Computed values

N [P6_3/mmc] | LDA (remark: doubtful) | electron effective mass m* 1.54 m_e
ScCsSe2O8 [P-3m1] | PBEsol | electron effective mass m* 0.63 m_e
MgLi2SnSe4 [I-4] | PBEsol | electron effective mass m* 0.28 m_e
BaCuSeF [P4/nmm] | TASK | electron effective mass m* 0.40 m_e
C5FeSe5 [C2/c] | LDA | electron effective mass m* 3.53 m_e
wolframite-type MgMoO4 [P2/c] | AM05 | electron effective mass m* 1.64 m_e
MgCd3Se3Te [P3m1] | HLE16 | electron effective mass m* 0.20 m_e
HgCd3Zn4Te8 [R3m], +3.6% shear strain between [0001] and [1-100] | AK13 | electron effective mass m* 0.15 m_e
Ca4SnGeSe6 [C2/m] | revTPSS (remark: doubtful) | electron effective mass m* 0.16 m_e
baddeleyite-type TiO2 [P21/c] | PBEsol | electron effective mass m* 1.82 m_e [experiment: TiO2 (anatase, I41/amd): electron mass = 1 m_e (smallest effective mass, slightly oxygen-deficient)]
SnPt3S8 [C2/m], +2.4% biaxial strain in the (100) plane | r2SCAN+rVV10 | electron effective mass m* 0.41 m_e
Ba2AgSbO6 [I4/m], +2.4% uniaxial strain along [001], other dimensions held | HLE17 (remark: doubtful) | electron effective mass m* 2.61 m_e
LuCuO2 [P6_3/mmc] | PBEsol | electron effective mass m* 0.65 m_e
C3H12TlN [R3m], at 3 GPa | SCAN+rVV10 (remark: doubtful) | electron effective mass m* 2.33 m_e
ordered Si0.5Ge0.5O2 [P2_1/c], on the lattice of TiGeO4 | SCAN | electron effective mass m* 0.25 m_e
TiPtS4 [P2/m] | vdW-DF-C09 (remark: doubtful) | electron effective mass m* 0.47 m_e
MnB2GeO6 [R-3], spins ferromagnetic | HSE06 | electron effective mass m* 0.63 m_e
C4H4BI3N2 [P-1] | HSE06+D3(BJ) | electron effective mass m* 3.52 m_e
YbOCl [R-3m] | HSE06+D3 | electron effective mass m* 1.22 m_e
hexagonal BaF2, at 12 GPa | HSE06 | electron effective mass m* 0.53 m_e
BAl3P4 [Amm2] | GLLB-SC (remark: doubtful) | electron effective mass m* 0.36 m_e
CaSnC2O6 [R-3] | SCAN | electron effective mass m* 1.19 m_e
Mg3WN4 [I-42m] | PBEsol | electron effective mass m* 0.67 m_e
CF4 phase II | HSE06+D3 | electron effective mass m* 0.67 m_e
RuP4 [C222_1] | WC | electron effective mass m* 0.32 m_e
Mg2Cu4SiGeS6Se2 [Cm], at 10 GPa | LAK | electron effective mass m* 0.45 m_e
C26H26Br2N2S3 [P-1] | MS0 | electron effective mass m* 1.94 m_e
Sr4PBiO [I4mm] | r²SCAN | electron effective mass m* 0.27 m_e
MgCdS2 [P3m1], +2% biaxial strain in the (10-10) plane | PBEsol | electron effective mass m* 0.19 m_e
BeHg3Te3S [R3m] | r²SCAN | electron effective mass m* 0.07 m_e
Si2C3 [C2/m], -1% uniaxial strain along [100] | GFN1-xTB (tight binding) | electron effective mass m* 0.77 m_e
Pb3SnTeSSe2 [C2/m] | r²SCAN | electron effective mass m* 0.15 m_e